First-principles data

Within DFT (PBEsol), nitrogen at the oxygen position (site 3 of 3) in SiO₂ (space group C2/c, No. 15) (12.5% N substitution) is found to have a ⟨dNN⟩ (dopant site, 2-fold coordination) of 1.681 angstrom and a change in average atomic volume of 3.494 %.